Q: What does vdW-DF-cx give for Hf2S3Se (space group Cm) (remark: doubtful: the gap is so narrow that the bands may be inverted)?
A: The harmonic mean of the directional hole effective masses is 0.485 mₑ.